Simulation summary

formula; system; method; remark; result
bulk polar orthorhombic (Pca21) HfO2; -; LDA on r²SCAN+rVV10 geometries; not checked against measurements; energy relative to the bulk monoclinic (P21/c) phase 48.6 meV per cation
bare Ru(0001); "reaction [C2H2N3]H* + Hf(NMe2)4 → [C2H2N3]Hf(NMe2)3* + HNMe2 (Hf(NMe2)4 = tetrakis(dimethylamido)hafnium) at a full inhibitor layer of 1,2,4-triazole (bound by triazole → C2H3N3*; 3.8 per nm²), 1.57 nm² cell, gas at 10 Pa"; transition-state theory on r²SCAN+rVV10; "not checked against measurements; with estimated vibrations"; "log10 of the prefactor of the reaction from the adsorbed state in s⁻¹ (250 °C) 8.6; log10 of the rate constant of the reaction from the adsorbed state in s⁻¹ (250 °C) 1.3"